{"compound": "Mg5CrAs4", "space_group": "P-3m1", "method": "r²SCAN+rVV10", "mass per unit volume [g/cm^3]": 3.90, "energy relative to competing phases [meV per atom]": 63, "Fermi-level density of states [per eV per atom]": 0.08}
{"compound": "Zn₃Cu₂S₄", "space_group": "P-4m2", "method": "r²SCAN+rVV10", "mass per unit volume [g/cm^3]": 4.74, "energy relative to competing phases [meV per atom]": 75, "E_coh per atom [eV per atom]": 3.49}
{"compound": "CuRu", "space_group": "P-3m1", "method": "r²SCAN", "mass per unit volume [g/cm^3]": 10.75, "energy relative to competing phases [meV per atom]": 37, "E_coh per atom [eV per atom]": 5.06, "Fermi-level density of states [per eV per atom]": 0.54}
{"compound": "MgCo3Zn2", "space_group": "C2/m", "method": "r²SCAN", "mass per unit volume [g/cm^3]": 6.86, "energy relative to competing phases [meV per atom]": 58, "E_coh per atom [eV per atom]": 3.16, "Fermi-level density of states [per eV per atom]": 0.51}
{"compound": "SnCrSrAs₂", "space_group": "P4/nmm", "method": "r²SCAN", "mass per unit volume [g/cm^3]": 5.21, "energy relative to competing phases [meV per atom]": 184, "E_coh per atom [eV per atom]": 3.37, "Fermi-level density of states [per eV per atom]": 0.43}
{"compound": "Zn₅Te₃Se₂", "space_group": "P1", "method": "r²SCAN+rVV10", "mass per unit volume [g/cm^3]": 5.60, "energy relative to competing phases [meV per atom]": 14, "E_coh per atom [eV per atom]": 2.77}
{"compound": "In2TeS5", "space_group": "P-1", "method": "r²SCAN+rVV10", "mass per unit volume [g/cm^3]": 4.51, "energy relative to competing phases [meV per atom]": 48, "E_coh per atom [eV per atom]": 3.33}
{"compound": "Mn₈Pr₄GeSi₃C₄", "space_group": "Pm", "method": "r²SCAN", "mass per unit volume [g/cm^3]": 6.40, "energy relative to competing phases [meV per atom]": 22, "Fermi-level density of states [per eV per atom]": 0.38}